Simulation summary

SiI3CH3* → CH3* + SiI3* on the Si-terminated TiSi(210) surface (b < c < a) / r²SCAN+rVV10//rev-vdW-DF2 (remark: not checked against measurements; an adsorbate has partly split) / reaction energy at infinite separation of the adsorbed species 0.24 eV
organosilicate glass (SiCOH) with CH2 as a quarter of its bridges (modelled as Si32C16O48H32), reaction Si-O + HF → Si-F + H-O of one molecule with one Si-O bond, mean over 3 typical bonds / PBE0-D3(BJ) on r²SCAN+rVV10 geometries (remark: the same calculation in r2SCAN+rVV10 missed its lab check on reaction energies; the glass is a bond-switching model) / reaction energy relative to the gas-phase molecule and the pristine glass (negative = exothermic) 0.48 eV